We ran r²SCAN+rVV10 on the reaction GeH4(g) + Cl* → H* + GeH3Cl(g) (exchange with a surface group; the two bonds swap partners) at a surface Si atom on Cl-covered Si(111) (1.15 nm² cell) and found that its d(H-Si) of the new bond, product is 1.49 Å.